Computed values

PBEsol+D3(BJ) run on Ga₂PSb (space group P3m1) finished: calculated E_gap = 0.0 eV
PW91 run on shcherbinaite (V₂O₅), (010)-oriented surface, 5.8 Å thick film finished: electron affinity = 4.8 eV; vs lab value: V2O5 (Pmmn): electron affinity 6.46 eV
SevenNet-0 (machine-learned potential) run on α-BeO, neutral missing beryllium atom, 36-atom host supercell, Be-rich regime finished: ΔE_f = 8.4 eV
MACE-MPA-0 (machine-learned potential) run on NbC(110) surface (space group F4̄3m), 6.8 Å thick film finished: surface energy γ = 1.8 J/m²; vs lab value: NbC (Fm-3m): mean surface energy 2.35 J/m²
LAK run on zircon-type GdVO₄(110) surface, 10.3 Å thick film finished: calculated E_gap = 3.1 eV
PBEsol run on FeCoNi(100) surface (space group I4mm), 4.9 Å thick film finished: work function = 4.6 eV
PBE run on Cs₂PtCl₆ (space group Fm3̄m), chlorine-site tellurium, 1 out of 24 finished: net spin magnetization integrated over the cell = 1 Bohr magnetons, largest atomic spin magnetic moment = 0.385 Bohr magnetons
PBE run on Ga2SeS, neutral Ga vacancy (next to 1 Ga and 3 Se) in a sheet, 36-atom cell (remark: doubtful) finished: electron affinity = 5.8 eV
r²SCAN run on ferroelectric LiTaO₃ (remark: doubtful: it includes the strain energy of another functional's geometry) finished: E_f = -2.9 eV atom⁻¹; vs lab value: formation enthalpy -1419.2 kJ/mol, or -2.9418 eV/atom (hexagonal, 298 K)
GLLB-SC run on As₄P₃Br₃ (space group Cm) finished: direction-averaged hole mass m_h (harmonic mean) = 0.787 m_0
LDA run on Ta₃CrSe₈, 2D sheet finished: magnetic moment per atom = 0.1 μB per atom
PBE run on ilmenite MgSnO₃ finished: volume = 12 A^3/atom